| Crystal | Symmetry | Case | Method | Remark | Isotropic ²⁵Mg hyperfine coupling a [MHz] | Axial ²⁵Mg hyperfine coupling b (A∥ = a + 2b) [MHz] |
|---|---|---|---|---|---|---|
| periclase (MgO) | - | substitutional Pd on the Mg site (Pd_Mg), charge +1, spin 1/2, about D4h symmetry, nucleus: Mg with 6 O at 2.07 to 2.20 Å, 4.24 Å from the atom with the most spin, mean of 4 alike | HSE06 hybrid DFT | the isotropic part lacks core polarization | -0.57 | -0.11 |
| bixbyite In2O3 | - | Mg-Zr pair (Mg_In–Zr_In), charge +1, spin 1/2, on the In site with 6 O at a mean 2.18 Å and the In site with 6 O at a mean 2.19 Å, about C1 symmetry, nucleus: Mg with 6 O at 2.12 to 2.20 Å, part of the defect, 2.19 Å from the atom with the most spin | PBEsol on HSE06 geometries | the isotropic part lacks core polarization | 1.77 | -0.15 |
| baddeleyite (ZrO2) | - | Mg-Ta pair (Mg_Zr–Ta_Zr), charge -2, spin 1/2, about C1 symmetry, nucleus: Mg with 6 O at 2.04 to 2.28 Å, part of the defect, 3.17 Å from the atom with the most spin | r²SCAN on HSE06 geometries | the isotropic part lacks core polarization | -0.77 | -0.11 |
| rutile TiO2 | P42/mnm | Al on Ti's site next to Mg on Ti's site, charge 0, spin 1/2, about C1 symmetry, nucleus: Mg with 6 O at 1.99 to 2.29 Å, part of the defect, 2.98 Å from the atom with the most spin | PBEsol on HSE06 geometries | a lower, rearranged state exists; the isotropic part lacks core polarization | -0.29 | -0.38 |
| ferroelectric orthorhombic HfO2 | - | Mg-H pair (Mg_Hf–H_i), charge 0, spin 1/2, about C1 symmetry, nucleus: Mg with 7 O at 2.05 to 2.41 Å and 1 H at 2.16 Å, part of the defect, 2.1 Å from the atom with the most spin | r²SCAN on HSE06 geometries | this charge is never the stable one; the electron may be partly the host's own; the isotropic part lacks core polarization | 2.77 | -0.17 |
| 4H-SiC | P63mc, No. 186 | C-Mg pair (C_Si–Mg_Si), 4H polytype, charge -1, spin 1/2, on the quasi-cubic site of Si and the quasi-cubic site of Si, about C1 symmetry, nucleus: Mg with 4 C at 2.07 to 2.26 Å, part of the defect, 2.26 Å from the atom with the most spin | HSE06 hybrid DFT | the isotropic part lacks core polarization | 4.06 | -3.13 |
| InGaZnO4 | P2/m, No. 10 | Li-Mg pair (Li_Zn–Mg_Zn), Ga and Zn ordered in rows, charge +1, spin 1, about Cs symmetry, nucleus: Mg with 5 O at 1.97 to 2.17 Å, part of the defect, 4.11 Å from the atom with the most spin | r²SCAN on HSE06 geometries | the isotropic part lacks core polarization | 0.12 | -0.05 |
| quartz (SiO2) | P3221, No. 154 | Mg-S pair (Mg_Si–S_O), charge -1, spin 1/2, about C1 symmetry, nucleus: Mg with 3 O at 1.83 to 1.89 Å and 1 S at 2.53 Å, part of the defect, 2.53 Å from the atom with the most spin | PBEsol on HSE06 geometries | the isotropic part lacks core polarization | 1.40 | -0.11 |
| wurtzite AlN | P63mc, No. 186 | Mg-Zn pair (Mg_Al–Zn_Al), charge -1, spin 1/2, about Cs symmetry, nucleus: Mg with 4 N at 2.00 to 2.07 Å, part of the defect, 2.05 Å from the atom with the most spin | DD-PBE0 on HSE06 geometries | the isotropic part lacks core polarization | 3.71 | -0.95 |